## α-cristobalite SiO₂(101) with a single-silanol density of 4.9 nm⁻², band of the Hf-O stretch of OH bonded to Hf (mixed with the bend of OH bonded to Hf; the 3rd highest in wavenumber of 3 such; 2 modes per cell) at the reacting site before the step Hf-O-H* + GaMe3 → Hf-O-GaMe2* + CH4 (earlier: HfCl4 binds at O-H and loses Cl as HCl, then H2O replaces the grafted group's Cl with OH, releasing HCl (three times)), 1.6 nm² supercell
r2SCAN+rVV10 results
remark: such values missed their lab check in r2SCAN+rVV10
ν̃_harm of the band's lowest-wavenumber component: 536 cm⁻¹
highest harmonic frequency in the band: 552 cm⁻¹
harmonic vibrational frequency for an electric field normal to the surface: 538 cm⁻¹
infrared absorption wavenumber (harmonic approx., in-plane field): 546 cm⁻¹